## cubic diamond (carbon), substitutional Sb dopant, total magnetic moment 0 μB for q = +1 and 1 μB for q = 0
HSE06 + one-dimensional multiphonon theory results
remark: from an extrapolated curve; near or past the s-wave limit, so it only shows fast capture; such values missed their lab check badly, and real capture can be far faster
electron capture cross section by direct multiphonon emission at 300 K for the defect in charge state +1: 5.9e-13 cm²
electron capture cross section by direct multiphonon emission at 150 K for the defect in charge state +1: 9.9e-13 cm²
electron capture cross section by direct multiphonon emission at 450 K for the defect in charge state +1: 4.5e-13 cm²
direct multiphonon rate coefficient for electron capture at T = 300 K into the defect with initial charge q = +1: 9.9e-06 cm³/s
E<sub>σ</sub> for electron capture near 300 K, initial charge state q = +1: -0.02 eV

## freestanding (011)-oriented monoclinic Hf<sub>0.5</sub>Zr<sub>0.5</sub>O<sub>2</sub> (P21/c) thin film with a thickness of 8 cation layers, strained +1.5% along both in-plane axes, Hf and Zr on alternating atomic planes, nothing adsorbed
r2SCAN+rVV10 results
remark: not checked against measurements
specific surface energy (mean of both faces, relative to the equally strained crystal): 1.82 J/m2
relative energy (unstrained monoclinic P21/c bulk taken as zero): 566.1 meV per cation
energy of the bulk counterpart under the same strain above the strain-free bulk P21/c phase: 14.8 meV per cation
vacuum-level difference ΔE<sub>vac</sub> between the two sides (absolute value): 0.04 eV

## slab model of the tetragonal ZrO<sub>2</sub> (001) surface (P42/nmc, free-standing, 6 cation layers), uncapped and unpassivated, modeled in a 1×2 cell, hkl referred to a 3.6 × 3.6 × 5.2 Å unit cell
r2SCAN+rVV10 results
remark: not checked against measurements
mean Bader charge of the cations in cation layer 1, counted inward from the surface and averaged over the two faces: 2.60 e
mean Bader charge of the cations in cation layer 2, counted inward from the surface and averaged over the two faces: 2.67 e
mean Bader charge of the cations in cation layer 3, counted inward from the surface and averaged over the two faces: 2.68 e

## the aqueous cleavage of the Si-O bond of Si(OH)3-OB(OH)2 (a cluster model of borosilicate glass) by H3PO4, 3 further explicit waters, etchant at 1 mol/L, associative path
ωB97M-V/SMD//B3LYP-D4 results
remark: this method missed its lab check
gas-phase electronic component of the free-energy barrier at 25 °C: -94.8 kJ/mol
implicit solvation term in ΔG‡ (25 °C): 87.5 kJ/mol
zero-point energy contribution to the Gibbs free energy of activation at 25 °C: 6.5 kJ/mol
thermal enthalpy correction to ΔG‡ (excluding ZPE) at 25 °C: -6.0 kJ/mol
−TΔS contribution to ΔG‡ at 25 °C: 69.0 kJ/mol

## monoclinic hafnium dioxide in P2<sub>1</sub>/c, complex formed by the O vacancy and F at the O position, O sites with 3 Hf ligands, mean bond length 2.08 Å, and 3 Hf ligands, mean bond length 2.08 Å, net spin moment 0 μB when the charge is +3 and 1 μB when it is +2
DFT (r2SCAN) results
remark: the pair isn't bound at some charges
offset ΔQ of the potential energy curve minima for charge states +3 and +2: 3.66 amu^½ Å
largest single-atom relaxation between charge states +3 and +2: 0.22 Å

## substitutional Pd on the W site in freestanding 2H-WSe<sub>2</sub> monolayer
rev-vdW-DF2 results
remark: such values missed their lab check
E(+/0) - E<sub>VBM</sub>: 0.20 eV
E<sub>CBM</sub> - E(+/0): 1.40 eV
(+1/0) charge transition level relative to the vacuum level: -5.11 eV
E(0/-) - E<sub>VBM</sub>: 1.00 eV
E<sub>CBM</sub> - E(0/-): 0.60 eV
(0/-1) charge transition level relative to the vacuum level: -4.31 eV

## 4H-carborundum, complex formed by P at the Si position and F at the C position, 4H polytype, charge +1, spin 1/2, on the hexagonal site of Si and the quasi-cubic site of C, about C1 symmetry, nucleus: Si with 3 C at 1.86 to 1.88 Å, with the most spin
r2SCAN on HSE06 geometries results
net unpaired spin inside the atomic Voronoi polyhedron: 0.437 electrons

## self-trapped holes (a peroxide at charge +2) in amorphous In-Ga-Zn oxide (In:Ga:Zn = 1:4:1), mean over sites at the top of the valence band
DD-PBE0 results
remark: a learned potential made the glass; not checked against measurements, and a related check on crystals missed
E<sub>CBM</sub> - E(2+/0): 2.54 eV
E(2+/0) - E<sub>VBM</sub>: 1.54 eV

## tetragonal (P42/nmc) Hf0.25Zr0.75O2, stress-free, one quasi-random Zr24Hf8O64 cell
r2SCAN+rVV10 results
remark: not checked against measurements
Hill-averaged bulk modulus: 199 GPa
polycrystalline shear modulus in the Hill approximation: 77 GPa

## the reaction chain-C6* → CCCC* + C2* on Ru/Si-terminated CsCl-type RuSi(110), chain-C6: a chain of bare carbon atoms
harmonic transition-state theory on rev-vdW-DF2 results
remark: this method missed its lab check on barriers; the surface itself rearranges; a much lower path may exist
log10 of the rate constant of the forward reaction in s⁻¹ at 200 °C: -7.6
log10 of the rate constant of the forward reaction in s⁻¹ at 300 °C: -4.1
log10 of the rate constant of the forward reaction in s⁻¹ at 400 °C: -1.7
log10 of the backward rate constant in site⁻¹ s⁻¹ at 300 °C and unit coverages: 4.1

## RuF3 adsorbed on Al-terminated RuAl(100)
rev-vdW-DF2 results
remark: some starts fell apart, so it may be short-lived
ΔE<sub>ZPE</sub> upon adsorption: 0.06 eV
net QTAIM charge on the adsorbate: -2.62 e
adsorbate-induced work function change, one adsorbate per 1.07 nm²: 1.81 eV
maximum harmonic vibrational wavenumber of the adsorbate: 580 cm⁻¹

## diamond cubic elemental silicon in Fd-3m, substitutional Tl dopant, charge 0, spin 1/2, about C3v symmetry, nucleus: Tl with 4 Si at 2.52 to 2.64 Å, part of the defect, 2.64 Å from the atom with the most spin
DD-PBE0 on HSE06 geometries results
remark: probably depends on the cell's size; the isotropic part lacks core polarization
isotropic ²⁰⁵Tl hyperfine coupling a: -809 MHz
axial ²⁰⁵Tl hyperfine coupling b (A∥ = a + 2b): 314 MHz

## gaseous TaO(NEt2)3
PBE0-D3(BJ) results
coordination bond length Ta-O, central atom to ligand: 1.725 Å
minimum Ta-N distance from the central atom to a ligand: 1.983 Å
r<sub>max</sub>(Ta–N), central atom to ligand: 1.994 Å
q(Ta) of the central atom, IAO: 1.52 e
q(Ta) of the central atom from Bader analysis: 2.63 e

## gas-phase reaction e + SiH<sub>3</sub>(SH) → SiH<sub>2</sub>(SH) + H⁺ + 2e
PBE0-D3(BJ)//ωB97X-D3(BJ) results
remark: not checked against measurements
E<sub>th</sub> (thermochemical, 0 K): 17.24 eV

## elementary step CNH<sub>2</sub>* → NH<sub>2</sub>* + C* on TiN(100) with mixed N/Ti termination
harmonic transition-state theory on RPBE//rev-vdW-DF2 results
log10 of the rate constant of the forward reaction in s⁻¹ at 200 °C: 6.4
log10 of the rate constant of the forward reaction in s⁻¹ at 300 °C: 7.7
log10 of the rate constant of the forward reaction in s⁻¹ at 400 °C: 8.6
log10 of the backward rate constant in site⁻¹ s⁻¹ at 300 °C and unit coverages: 5.8

## dissociation of adsorbed CHNH<sub>2</sub> into adsorbed CHNH and H on the Al/Co-terminated CoAl(110) surface
rev-vdW-DF2 results
d(N–H) at the transition state for the bond being cleaved: 1.31 Å
magnitude of the TS imaginary frequency with the slab atoms held fixed: 1025 cm⁻¹
q<sub>Bader</sub>(ads) at the TS: -0.49 e
ZPE correction to the forward barrier: -0.18 eV

## amorphous InGaZnO<sub>4</sub> surface bearing 6.9 OH groups per nm², reaction O-H* + HfCl4 → O-HfCl3* + HCl (first ligand exchange), 1.16 nm² supercell
RPBE//r2SCAN+rVV10 results
remark: r2SCAN+rVV10 missed its lab check on barriers; one patch of a glass that a learned potential made
TS energy vs. separated reactants: 0.07 eV
reverse barrier from the adsorbed products: 0.23 eV

## aqueous oxidation of the Si-Si bond of Si(SiH3)(PH2)(OH)-SiH3 (a cluster model of silicon with phosphorus) by HO2⁻, explicit solvation by 3 extra waters, 1 molar etchant, oxidation in more than one elementary step
DLPNO-CCSD(T)/CBS//B3LYP-D4 plus ωB97M-V/SMD solvation results
remark: this method missed its lab check
maximum Gibbs energy rise from the reactants or any minimum to a later transition state at 25 °C: 39.6 kJ/mol
log10 of the pseudo-first-order Eyring rate constant per bond in s⁻¹ at 25 °C and 1 mol/L etchant: 5.8

## an O vacancy with added H near the interface of amorphous Al2O3 on amorphous InGa3Zn2O8, 0.3 Å into the amorphous InGa3Zn2O8 from interface 1
hybrid DFT (HSE06) results
remark: one site in one model; the passivant doesn't stay bonded at the defect; its depth differs with its charge
net spin polarization N↑ − N↓ in charge state +2: 1 μ_B
distance from the H atom to its nearest bonded neighbor, O, in the +2 charge state: 0.970 Å
IAO atomic charge of H for the defect in charge state +2: 0.39 e
maximum on-site spin moment from Hirshfeld partitioning, on Ga, charge state +2: 0.27 μ_B

## C11b moly disilicide, Re at the Mo position
DFT-PBEsol results
remark: not checked against measurements
V<sub>rel</sub>: -1.4 Å³
rate of change of formation energy with (001) in-plane biaxial tensile strain: -3 meV/%
∂E<sub>form</sub>/∂ε for [100] uniaxial loading with free lateral relaxation, tensile strain positive: -1 meV/%

## amorphous Si3N4 with 4.3 NH2 and 4.3 NH per nm², reaction NH2* + benzaldehyde → N=C7H6* + H2O, 1.16 nm² cell
optB88-vdW//r2SCAN+rVV10 results
remark: not checked against measurements; its edge-sharing tetrahedra may be unusually reactive; one patch of a glass that a learned potential made; the slab has a lower form
energy change of reaction from isolated reactants to adsorbed products: -0.84 eV
reaction energy from the separated reactants to the separated products: -0.20 eV
gaseous product desorption energy: 0.64 eV

## SiO<sub>2</sub>/Si<sub>0.75</sub>Ge<sub>0.25</sub>(001) interface with the Si<sub>0.75</sub>Ge<sub>0.25</sub> strained to Si, Si dangling bond (backed by two Si and one Ge, a centre of the Pb family) near the interface, 0.9 Å into the Si0.75Ge0.25 from interface 1, total charge +1, reaction: Si-H + H in a bond of the channel → bare Si + H2
DFT (r2SCAN) results
remark: one path at one site in one model; the reactants have a lower arrangement; a lower spin state wasn't relaxed; the same calculation in HSE06 missed its lab check
E<sub>a</sub>,fwd: 0.90 eV
ΔE<sub>rxn</sub>: 0.12 eV

## bare Ru(0001) slab, reaction WF6 → WF5* + F*, 1.01 nm² surface unit cell, gas-phase pressure of 10 Pa
transition-state theory on r2SCAN+rVV10 results
remark: this method missed its lab check on sticking probabilities; a higher saddle may lie on the way
Arrhenius activation energy E<sub>a</sub> with the adsorbed state as initial state, T = 250 °C: 0.02 eV
log10 of the prefactor of the reaction from the adsorbed state in s⁻¹ at 250 °C: 12.9
decadic logarithm of the rate coefficient in s⁻¹ for reaction out of the adsorbed state at 250 °C: 12.6
lg(k<sub>rev</sub>/s⁻¹), T = 250 °C: 8.9
log10 of the gross forward rate per site in s⁻¹ at 250 °C, not corrected for the reverse reaction: 4.1

## Hf(NMe2)4 adsorbed on fluorinated rutile TiO2(110), with 5.2 terminal F and 5.2 bridging F per nm², coverage 0.87 per nm², reacted: its Hf on 2 F, rearranged, and in the adsorbate 1 Hf-N and 1 C-H bonds opened and 1 N-H and 1 C-N bonds formed
r2SCAN+rVV10 results
remark: not checked against measurements; electrons probably enter the slab's conduction band, so it's sensitive to the cell and method; depends on the slab's thickness; the surface is metastable, as it has a lower form; other products may be lower
energy change on reactive adsorption of the gas-phase molecule (negative if exothermic): -4.57 eV

## gaseous Nb(O)H⁺, doublet, cation of: hydridooxoniobium
ωB97X-D3(BJ) results
harm. freq. (mode 1/3, ascending): 605 cm⁻¹
harm. freq. (mode 2/3, ascending): 1152 cm⁻¹
harm. freq. (mode 3/3, ascending): 1956 cm⁻¹

## gaseous GeO2, name: germanium dioxide
ωB97X-D3(BJ) results
harm. freq. (mode 1/4, ascending): 224 cm⁻¹
harm. freq. (mode 2/4, ascending): 227 cm⁻¹
harm. freq. (mode 3/4, ascending): 937 cm⁻¹
harm. freq. (mode 4/4, ascending): 1114 cm⁻¹

## the gas-phase dissociative electron attachment e⁻ + H2O → OH + H⁻
ωB97M-V//ωB97X-D3(BJ) results
remark: not checked against measurements
E<sub>th</sub> (thermochemical, 0 K): 4.23 eV

## fluorinated alpha-Al<sub>2</sub>O<sub>3</sub>(0001), 15.3 F/nm², ligand transfer F* + TiCl4 → Cl* + TiFCl3, which hands Cl to a top Al atom (originally bonded to 3 O and 3 F), 1.37 nm² supercell
HSE06-D3(BJ)//r2SCAN+rVV10 results
remark: not checked against measurements; a surface atom is also pulled from its site; the product has a lower form
reaction energy from the separated reactants to the separated products: 2.84 eV
energy change on desorption of the gaseous product: 1.48 eV

## orthorhombic nickel monosilicide in Pnma, Ru at the Ni position
LAK + defect scattering theory results
remark: not checked against measurements
Δρ<sub>0</sub>,avg/c in the dilute limit: 10.2 μΩ cm per at.%

## amorphous In-Zn-O with In:Zn = 1:1, In atom (neighbours O at 2.11, 2.16, 2.26, 2.30 and 2.38 Å; H at 1.86 Å; nearest metal Zn at 3.18 Å; 1.86 Å from the defect) at an O vacancy holding one H (charge +1; as H on metal; the missing O was bonded to 4 In; nearest metals In at 2.1 Å, In at 2.2 Å, In at 2.8 Å, Zn at 3.2 Å and In at 3.2 Å)
DFT (r2SCAN) results
remark: not checked against measurements; a learned potential made the glass; includes a lasting rearrangement of the glass; without the cell's charged background, about 0.2 eV higher per unit of positive charge; with the core hole its sign may differ
ΔE<sub>B</sub>(In 1s, initial state) with respect to the pristine-film In average: 0.06 eV
ΔE<sub>B</sub>(In 1s, initial state) with respect to the same site in the defect-free cell: -0.20 eV

## Ga3≡N• dangling bond near the Si<sub>3</sub>N<sub>4</sub>/polar GaN interfaces, 0.9 Å into the GaN from interface 2, the N face, (000-1), of GaN against Si3N4, total charge 0, reaction: N• + H2 → N-H + H
r2SCAN + harmonic transition-state theory results
remark: one path at one site in one model; the released atom ends up bonded, not free; an end point may not be fully relaxed; only H's modes are counted; no tunnelling; not checked against measurements
factor by which the forward reaction is faster with hydrogen than with deuterium at 125 °C: 2.7
factor by which the forward reaction is faster with hydrogen than with deuterium at 400 °C: 2.2
hydrogen/deuterium rate ratio of the back reaction at 125 °C: 4.3
hydrogen/deuterium rate ratio of the back reaction at 400 °C: 2.3

## w-AlN:Sc with Sc at 16.7% of cation sites, film orientation (0001), +3% biaxial strain, Al<sub>40</sub>Sc<sub>8</sub>N<sub>48</sub> simulation cell, one quasi-random structure
DFT (LDA) results
remark: not checked against measurements
longitudinal acoustic velocity along c (open circuit): 8.99 km s⁻¹